Compound & Symmetry & Theory & Remark & Formation energy from the elements [eV atom⁻¹] & observed \\
\hline
ZnNi$_{3}$V$_{2}$ & No. 123 & LDA & doubtful: it includes the strain energy of another functional's geometry & -0.25 & - \\
Ti2SiMoC4 & C2/m & rev-vdW-DF2 & doubtful: it includes the strain energy of another functional's geometry & -0.28 & - \\
TiNbCo2Cu & Ama2 & r²SCAN+rVV10 & - & -0.05 & - \\
inverse spinel Fe$_{2}$MgO$_{4}$ & No. 74 & PBEsol & - & -1.74 & Fe2MgO4 (Fd-3m): formation enthalpy -1438 kJ/mol (298 K) \\
Ru$_{2}$CuPt$_{2}$Co$_{2}$ & No. 6 & PBEsol & - & 0.17 & - \\
CsRbCu6Se4 & Cm & SevenNet-l3i5 (machine-learned potential) & - & -0.43 & - \\
InScY$_{2}$N & No. 123 & PBEsol & - & -1.15 & - \\
Pt$_{2}$TiNbS$_{8}$ & No. 12 & SevenNet-0 (machine-learned potential) & doubtful: it includes the strain energy of another functional's geometry & -0.72 & - \\